Compound  Case  Method  Remark  Result
O vacancy with 2 H atoms added near the interface between orthorhombic Hf0.5Zr0.5O2(100) and amorphous SiO2  0.6 Å into the amorphous SiO2 from interface 1  TASK  one site in one model; a metastable level in HSE06; the same calculation in HSE06 missed its lab check  CTL (+2/+1) relative to the o-Hf0.5Zr0.5O2 VBM 4.43 eV; CTL (+1/0) relative to the o-Hf0.5Zr0.5O2 VBM 2.12 eV
hydrogen interstitial near the interface between orthorhombic Hf0.5Zr0.5O2(100) and amorphous Al2O3  5.4 Å into the amorphous Al2O3 from interface 2, bonded to 1 O at charge +1, bonded to 2 Al at charge -1  r²SCAN  one site in one model; one charge is only metastable; the same calculation in HSE06 missed its lab check  CTL (+1/0) relative to the o-Hf0.5Zr0.5O2 VBM 4.64 eV